DFT results

r2SCAN predicts that Heusler Rh2MnSn (Fm-3m) has a lattice parameter a of 6.253 angstrom. As measured, it has a = 6.242 Å (L2_1 Heusler, 293 K).